According to r²SCAN, a Ga atom (bonded to 5 O; 4.00 Å from the defect) at an O vacancy with one H 3.2 Å away (charge -1; as H on metal; the missing O was bonded to 3 Ga; the metals nearest to the vacant site are Ga at 1.6 Å, In at 1.8 Å, Ga at 2.1 Å, Ga at 3.1 Å and Ga at 3.4 Å) in amorphous In-Ga-O with In:Ga = 1:5 (remark: not checked against measurements; a learned potential made the glass; metals trap two of the electrons, and in HSE06 such forms are almost never as stable as charge +1; without the cell's charged background, about 0.2 eV higher per unit of positive charge; with the core hole its sign may differ) has an initial-state Ga 1s binding energy relative to the average for gallium in the defect-free film of -0.22 eV and a Ga 1s binding energy shift in the initial-state approximation, relative to the same atom without the defect of -0.27 eV.
According to PBEsol on r2SCAN geometries, an extra Re atom in amorphous Cu50Zr50 (relaxed from the largest voids, mean over sites) (remark: not checked against measurements; a learned potential made the glass) has a heat of solution relative to bulk Re of 0.32 eV and a transition-state solution energy for the easiest hop, relative to bulk rhenium of 1.14 eV.
At the r2SCAN+rVV10//rev-vdW-DF2 level, the reaction Mo(CH₃NCH₂)* → Mo* + CH₃NCH₂* on Si-terminated Mo₅Si₃(110) (remark: this method puts whole depositions too far uphill) shows a ΔEr (each adsorbed species calculated separately) of -0.03 eV.
According to rev-vdW-DF2, the elementary step SiH₄(ads) + F(ads) → SiH₃(ads) + HF(ads) on Si-terminated TaSi₂(101̄2) at a precoverage of 15.7 F nm⁻² (cell cross-section 1.53 nm^2) (remark: this method missed its lab check on clean surfaces' barriers; the surface itself rearranges; the layer rearranges into a lower form than its reference; an adsorbed state may be short-lived; it may split as it lands; the layer rearranges into a higher form than its reference, and a lower one may exist; the layer has a lower arrangement that the search missed; the search may have missed a lower arrangement of the layer; may include a further rebuilding of the surface; a lower path, on which other bonds change too, may exist) has a ΔE‡ from the separately adsorbed reactants of 2.99 eV.
At the r²SCAN level, the (V_O + F) complex near the interface of a HfO₂/SiO₂ stack on a Si(001) substrate (model 2) (interface 1 (SiO₂ on the upper Si(001) face), 0.0 Å into the Si) (remark: one site in one model; a metastable level in HSE06; the same calculation in HSE06 missed its lab check) shows a thermodynamic charge-state transition energy (+1/0) from the top of the silicon valence band of 0.71 eV and a thermodynamic charge-state transition energy (0/-1) from the top of the silicon valence band of 0.41 eV.
According to r²SCAN, a native oxygen interstitial neighboring substitutional titanium on the zirconium site in monoclinic zirconium dioxide (P2₁/c, monoclinic) (lowest-energy configuration for each charge state) (remark: not checked against measurements) has a charge-state transition level (+/0) referenced to the VBM of 0.68 eV, a pressure derivative of the (+1/0) level position above the valence-band maximum of 11 meV/GPa and a linear pressure coefficient of E_CBM − ε(+1/0) of -10 meV/GPa.
According to G0W0@ωB97X-D3(BJ)//ωB97X-D3(BJ), gaseous ReO2Me (name: methyldioxorhenium) (remark: not checked against measurements) has a negative of the energy of occupied level 1 relative to vacuum, counted from the highest, degenerate levels grouped of 9.0 eV, a negative of the energy of occupied level 2 relative to vacuum, counted from the highest, degenerate levels grouped of 11.7 eV, a negative of the energy of occupied level 3 relative to vacuum, counted from the highest, degenerate levels grouped of 11.9 eV, a negative of the energy of occupied level 4 relative to vacuum, counted from the highest, degenerate levels grouped of 13.0 eV, a negative of the energy of occupied level 5 relative to vacuum, counted from the highest, degenerate levels grouped of 13.7 eV and a negative of the energy of occupied level 6 relative to vacuum, counted from the highest, degenerate levels grouped of 14.0 eV.
According to HSE06 ΔSCF on r2SCAN+rVV10 geometries, a C atom (in a molecule with no bond to the surface; bonded to 2 H and 2 C; one of 2 alike) of intact adsorbed BuOH on hydroxylated α-Al₂O₃ (0001) facet with bridge-bonded OH at a surface concentration of 15.3/nm² (at a coverage of 0.73/nm²) (remark: not checked against measurements) has a core-level C 1s binding-energy shift (relative to C bonded to 2 H and 2 C in gaseous BuOH, a mean over 2 such atoms) of -0.89 eV.
At the r2SCAN on HSE06 geometries level, substitutional silicon on the gallium site neighboring substitutional iron on the gallium site in β-gallium(III) oxide (charge +1, spin 5/2, on the Ga site with 4 O at a mean 1.84 Å and the Ga site with 6 O at a mean 2.00 Å, about Cs symmetry, nucleus: Fe with 6 O at 1.95 to 2.12 Å, part of the defect and with the most spin) (remark: transition-metal guests' couplings missed their lab check; the orbital term is left out, and may be large) shows an isotropic component of the ⁵⁷Fe A tensor of -16.6 MHz and an iron-57 axial hyperfine constant (A∥ − A_iso)/2 of -0.08 MHz.
According to ωB97M-V/C-PCM//B3LYP-D4 with no outer waters, the aqueous equilibrium [La(H₂O)₉]³⁺ + C₁₀H₁₂N₂O₈⁴⁻ ⇌ [La(C₁₀H₁₂N₂O₈)(H₂O)₃]⁻ + 6 H₂O (ligand, in any protonation state: ethylenediaminetetraacetate) (remark: the same calculation in ωB97M-V/SMD missed its lab check) has a decadic logarithm of the complexation constant at 25 °C of 56.2.
According to HSE, interstitial hydrogen near the interface between amorphous Al₂O₃ and bixbyite In₂O₃(001) (at a depth of 2.6 Å inside bixbyite In₂O₃ measured from interface 2, with 1 O bond(s) in the +1 charge state and 1 In bond(s) in the -1 charge state) (remark: one site in one model; one charge is only metastable; this method missed its lab check) has an ε(+1/0) above EV of bixbyite In₂O₃ of 5.43 eV, a transition level below conduction band of bixbyite In2O3 (+1/0) of -2.83 eV, a Fermi level above the amorphous Al₂O₃ VBM at which charge states +1 and 0 have equal formation energy of 4.99 eV, a (+1/0) charge transition level below the CBM of amorphous Al₂O₃ of 0.45 eV, an ε(+1/-1) above EV of bixbyite In₂O₃ of 3.80 eV and a transition level below conduction band of bixbyite In2O3 (+1/-1) of -1.20 eV.
According to r2SCAN on r2SCAN+rVV10 geometries, one N2 molecule in borophosphosilicate glass with a 3:2:14 molar ratio of boron to phosphorus to silicon (model composition Si₂₈B₆P₄O₇₅) (at one cell's bottleneck, in a ring of 5 Si, 3 B, 2 P and 10 O atoms, centred 1.99 Å from the nearest atom of the undisturbed glass, closest contact N to B 2.56 Å) (remark: not checked against measurements; the glass is a bond-switching model) has an ETS − E_gas for permeation (TS: highest point of the easiest path through the glass, gas: free-gas reference state) of 1.19 eV and a diffusion barrier (highest point on the lowest-barrier path through the glass, relative to the lowest-energy site) of 1.19 eV.
At the PW6B95-D3(BJ)//ωB97X-D3(BJ) level, the reactant-side complex (gas-phase protolysis, In(CH₃O)Cl₂ + CH₃OH → In(CH₃O)₂Cl + HCl) (spin multiplicity 1) (remark: not checked against measurements) shows a H_rel (298 K, separated reactants as zero) of -76.0 kJ/mol.
According to r2SCAN-D4//ωB97X-D3(BJ), the gas-phase insertion HfF4 + SiF2 → Hf(SiF3)F3 (remark: the same calculation in ωB97M-V missed its lab check on activation energies; a lower saddle may exist; part of the path wasn't followed, so the barrier may be higher; a far lower saddle may exist) has a H(TS) − ΣH(isolated starting reactants) at 298 K for step 2 of 2 on the singlet path of -10.1 kJ/mol.
According to G0W0@ωB97X-D3(BJ)//ωB97X-D3(BJ), gaseous TiCl3(NEtMe) (name: trichloro(ethylmethylamido)titanium) (remark: not checked against measurements) has a negative of the energy of occupied level 19 relative to vacuum, counted from the highest, degenerate levels grouped of 28.3 eV.
According to binary-encounter-Bethe (BEB) theory on G0W0 levels//ωB97X-D3(BJ), gaseous InH2(NHMe) (name: dihydrido(methylamido)indium) (remark: not checked against measurements) has a 70 eV total electron ionisation (EI) cross-section of 11.2 Å², a 100 eV total electron ionisation (EI) cross-section of 10.9 Å², a 200 eV total electron ionisation (EI) cross-section of 8.81 Å², a 500 eV total electron ionisation (EI) cross-section of 5.32 Å² and a 1000 eV total electron ionisation (EI) cross-section of 3.28 Å².